[r²SCAN] α-zirconium monosilicide, (001)-oriented surface, ZrSi-terminated, with ZrSi beneath: surface energy = 1.89 J/m2
[r2SCAN+rVV10 with HSE06 band edges] strontium indium sulfide (SrIn2S4) (Fddd), substitutional La impurity at the Sr site (La_{Sr}), site 8a at 0.12 0.12 0.12, in the growth that favours it most (remark: further charges may be stable): formation energy in the +1 charge state with the Fermi level at the valence band maximum = -1.83 eV
[r2SCAN with HSE06 band edges] ordered Hf0.5Ti0.5O2 (P-1), substitutional F impurity at the O site (F_{O}), site 2i at 0.22 0.08 0.88: full width at half maximum of the emission band at room temperature for hole capture at charge 0 = 0.54 eV
[r²SCAN] FeCoB (Fmmm), (111)-oriented surface, Co-terminated, with B beneath: surface energy = 2.68 J/m2
[r2SCAN+rVV10 with HSE06 band edges] GaSe2 (P1), substitutional As impurity at the Se site (As_{Se}), site 1a at 0.5 0.89 0.24, in the growth that favours it most: formation energy ΔE_f with the Fermi level at the center of the bandgap = 0.80 eV
[r2SCAN+rVV10] Cu2Mg3Cl8 (C2/m): E above hull = 20 meV per atom, atomisation energy per atom = 3.58 eV per atom, mass per unit volume = 2.96 g/cm3
[r²SCAN] Zr5Sn3Se (P63/mcm), (0001)-oriented surface, terminated by Zr (out of Zr2Se), with Zr3Sn3 beneath: workfunction = 3.27 eV
[DD-RSH-CAM] silica (SiO2) (C2221), substitutional F impurity at the O site (F_{O}), site 8c at 0.16 0.22 0.95: (+/0) defect level above the top of the valence band = 7.52 eV, (+/0) defect level below the bottom of the conduction band = 3.50 eV, (0/-) defect level above the top of the valence band = 7.96 eV, (0/-) defect level below the bottom of the conduction band = 3.06 eV